Simulation summary

Q: What does r²SCAN+rVV10 give for Sb_Mo in 2H-MoSe2 (P6_3/mmc)?
A: The Sb–Se nearest-neighbour bond length for charge +1 is 2.64 angstrom, the magnitude of the Sb displacement from its lattice site for defect charge +1 is 0.06 angstrom, the Sb–Se nearest-neighbour bond length for charge 0 is 2.62 angstrom, the magnitude of the Sb displacement from its lattice site for defect charge 0 is 0.18 angstrom, the Sb–Se nearest-neighbour bond length for charge -1 is 2.62 angstrom and the magnitude of the Sb displacement from its lattice site for defect charge -1 is 0.25 angstrom.